Computed values

Task: estimate the DFT (r2SCAN) result for Sn₃Zn₆In₂Sr₄Ge₅ in Fmm2.
Answer: cell length a 9.162 Å, unit-cell parameter b 9.275 Å, c 21.77 Å, ρ 6.074 g cm⁻³, average nearest-neighbor distance 2.778 Å and minimum first-shell distance around Zn 2.465 Å

Q: What does PET-OMat-S (machine-learned potential) give for GaAl3N4 in R3m?
A: The Voigt–Reuss–Hill shear modulus is 119.4 GPa, the polycrystalline Young's modulus (Hill) is 294.8 GPa, the C11 is 377.7 GPa, the C12 is 105.2 GPa, the C13 is 72.60 GPa and the C33 is 410.4 GPa.

Q: What does PET-OMat-S (machine-learned potential) give for CoRhZr₄ in I422?
A: The C44 is 14.62 GPa, the Hill-averaged Poisson ratio is 0.454, the vL (polycrystal) is 4.088 km/s, the transverse acoustic velocity vT in polycrystalline form is 1.192 km/s and the elastic-constant Debye temperature TD is 150.9 K.

Q: What does HSE06+D3(BJ) give for H₂ZnF₄ in C2/m (remark: doubtful: it includes the strain energy of another functional's geometry)?
A: The formation energy from the elements is -1.92 eV atom⁻¹.